Calculated properties

thermal ALD Cu on Cu(111), pulse sequence [CuCl]3 → O2, doses: 10 Pa for 2 s then 100 Pa for 10 s, with 5 s purges by a mean-field microkinetic model on rev-vdW-DF2 (worse than guessing on published processes) (remark: this model missed its lab check; growth may be false or begin too cold, as the functionals may put it too far downhill; saturation is unsure, as dense layers rebuild the surface; no growth of Cu, with solid CuO favoured; that may be false, as this functional puts deposition too far uphill) → net Cu atom uptake per ALD cycle at 100 °C 0.00 atoms/nm², net Cu atom uptake per ALD cycle at 200 °C 0.00 atoms/nm², net Cu atom uptake per ALD cycle at 300 °C 0.00 atoms/nm²